Calculated properties

When H⁺ release from [Cu(NH$_3$)$_2$(H$_2$O)$_4$]²⁺ yielding [Cu(NH$_3$)$_2$(OH)(H$_2$O)$_2$]⁺ + H$_2$O in water is calculated with ωB97M-V/SMD//B3LYP-D4 with 12 explicit outer waters (remark: this method missed its lab check; the method's mean absolute error on like measurements is 1.6 log units), the pKa at 25 °C is 7.8 and the standard Gibbs energy of reaction at 25 °C is 44.6 kJ/mol.
When the aqueous equilibrium [Ru(C5H7O2)(H2O)4]²⁺ ⇌ [Ru(C5H7O2)(OH)(H2O)3]⁺ + H⁺ (ligand, in any protonation state: acetylacetonate) is calculated with PBE0-D3(BJ)/SMD//B3LYP-D4 with no outer waters and a literature proton hydration energy (remark: the same calculation in ωB97M-V/SMD missed its lab check; the method's mean absolute error on like measurements is 4.1 log units), the pKa at 25 °C is 2.7.